Simulation summary

| Compound | System | Method | Remark | ⁷¹Ga quadrupole coupling C_Q (eQV_zz/h) [MHz] |
|---|---|---|---|---|
| amorphous InGaZnO4 with a low mass density of 5.53 g cm⁻³ | Ga atom (bonded to 4 O at 1.84 to 1.97 Å), defect-free, quenched sample 5 | r2SCAN with semicore states | such values missed their lab check; a learned potential made the glass | -25.6 |